Calculated properties

formula; space group; functional; magnetic moment per atom [μ_B/atom]
lithium zinc molybdenum nitride Li2ZnMo2N4; P63mc; DFT-PBEsol; 0.0
LaCu3Se3; P-31m; DFT-HSE06; 0.0
CaCuPH; P-6m2; DFT-r2SCAN; 0.0
sodium calcium silver telluride NaCaAg2Te4; I4mm; r2SCAN+rVV10; 0.0
Lu-Al compound Lu2Al; Pnma; r2SCAN+rVV10; 0.0
magnesium aluminum sulfide MgAl2S4; P63mc; r2SCAN+rVV10; 0.0
BaLi2GeS4; I-42m; DFT-r2SCAN; 0.0
lithium manganese fluoride Li2MnF4; I4/mmm; r2SCAN+U; 0.0
RbPt2B2; I4/mmm; DFT-r2SCAN; 0.0
Hg-Pb-Bi compound HgPb5Bi2; Pmmm; r2SCAN+rVV10; 0.0
barium zinc hydride Ba2ZnH2; I4/mmm; r2SCAN+rVV10; 0.0
Ru-Pd-Be compound Ru2PdBe2; I4/mmm; DFT-r2SCAN; 0.0
AgGa2O4H; R-3m; r2SCAN+rVV10; 0.0
Mg-Rh-In compound MgRh2In; Fm-3m; DFT-r2SCAN; 0.0
Ca2GaSiC6; R3m; DFT-r2SCAN; 0.0
Al3Zn2Sb3Te2; C2; r2SCAN+rVV10; 0.0
SrBa5C12O12N12; R32; r2SCAN+rVV10; 0.0
yttrium bismuth molybdenum oxide YBiMoO6; Pca21; DFT-r2SCAN; 0.0
ThHg3; P63/mmc; DFT-r2SCAN; 0.0
YScS2; P-6m2; DFT-r2SCAN; 0.0
LiBS2; I-42d; DFT-r2SCAN; 0.0
scandium ruthenium silicide ScRu2Si2; I4/mmm; r2SCAN+rVV10; 0.0
AgI; Fm-3m; r2SCAN+rVV10; 0.0
NiBe; Pm-3m; DFT-PBEsol; 0.0